Calculated properties

formula & case & theory & remark & result \\
\hline
amorphous SiO2 with 4.1 Si-CH3 per nm² & C atom (in a molecule with no bond to the surface; bonded to 3 C) of intact adsorbed benzaldehyde, coverage 0.69 per nm² & r2SCAN+rVV10 & one small patch, and a learned potential made the glass; at best metastable, as a reacted form is lower & shortest C–C bond length 1.39 Å; maximum bond distance r$_{max}$(C–C) 1.47 Å; height relative to the topmost heavy atom of the surface before adsorption -1.4 Å \\
surface-hydroxylated (0001) α-Al$_2$O$_3$ (areal density of bridging OH = 15.3 nm⁻²) & C atom (in C13H17HfO; bonded to 3 C and Hf) of the adsorbed product of the step O-H* + Hf(MeCp)2Me(OMe) → O-Hf(MeCp)2(OMe)* + CH4, at a coverage of 0.73/nm² & r2SCAN+rVV10 & the product may have lower forms & shortest C–C bond length 1.41 Å; maximum bond distance r$_{max}$(C–C) 1.50 Å; length of the C–Hf bond 2.57 Å; height relative to the topmost heavy atom of the surface before adsorption 3.3 Å \\
Mo(110) (clean surface) & C atom (in C10H9ClHf; bonded to 2 C and Hf, and to 2 Mo of the surface) of reacted HfCp2Cl2 (split into C10H9ClHf (on Mo), H (on Mo) and Cl (on Mo)), at a coverage of 0.89/nm² & r2SCAN+rVV10 & other products may be lower & shortest C–C bond length 1.44 Å; maximum bond distance r$_{max}$(C–C) 1.45 Å; length of the C–Hf bond 2.63 Å; shortest C–Mo bond length to the surface 2.22 Å; maximum C–Mo bond distance to the substrate 2.47 Å; height relative to the topmost heavy atom of the surface before adsorption 1.9 Å \\
hydroxylated monoclinic HfO$_2$ ($\bar{1}$11) facet with 2.3 terminal OH and 2.3 μ-OH groups per nm² & C atom (bonded to 2 C and F) of intact adsorbed hexafluorobutadiene, at a coverage of 0.76/nm² & r2SCAN+rVV10 & a bond of the surface opens & shortest C–C bond length 1.33 Å; maximum bond distance r$_{max}$(C–C) 1.47 Å; length of the C–F bond 1.36 Å; height relative to the topmost heavy atom of the surface before adsorption 1.8 Å \\
Ru(0001), with a quarter layer of O in hcp hollows (2×2) & C atom (bonded to 3 C and Ru; one of 3 alike) of intact adsorbed (2,4-dimethylpentadienyl)(ethylcyclopentadienyl)ruthenium, coverage 0.99 per nm² & r2SCAN+rVV10 & - & shortest C–C bond length 1.43 Å; maximum bond distance r$_{max}$(C–C) 1.50 Å; length of the C–Ru bond 2.24 Å; height relative to the topmost heavy atom of the surface before adsorption 3.7 Å \\